Simulation summary

tetragonal YScCdAg [P4mm, No. 99] / r²SCAN / density of states within about 0.2 eV of the Fermi level 0.739 states/eV per atom / mean Fermi velocity 3.846 10⁵ m/s / Drude plasma energy (mean over directions) 3.971 eV / Drude plasma energy (in the basal plane) 4.538 eV / Drude plasma energy (along c) 2.475 eV / resistivity times mean free path, ρλ (mean over directions) 14.39 10⁻¹⁶ Ω m²
orthorhombic B5PAsSb3 [Imm2, No. 44], at 1 GPa / HISS+SOC / volume 15 Å³/atom
Mg3AlGaSe6 [R3m], +3% uniaxial strain along [1-100] / r²SCAN+D3(BJ) / volume 24 Å³/atom
monoclinic Rb2Te5 [C2/m, No. 12] / r²SCAN / volume 40 Å³/atom
orthorhombic Au2AgAl [Immm, No. 71] / PBEsol (remark: without LO-TO splitting) / top optical phonon 235 cm-1
cubic ordered Mg0.5Zn0.5Y2O4 [F-43m, No. 216] / LDA / mean electronic relative permittivity 3.991 / long-wavelength refractive index (mean over directions) 1.998 / birefringence (extraordinary less ordinary index) 0.000
rhombohedral AlB6N4P3 [R3m, No. 160], +1.5% biaxial strain in the (0001) plane / PBEsol / calculated band gap 0.0 eV
orthorhombic ordered TaW0.5Mo0.5C2 [Pmm2, No. 25], on the lattice of Ta2WMoN4 / r²SCAN / density of states within about 0.2 eV of the Fermi level 0.498 states/eV per atom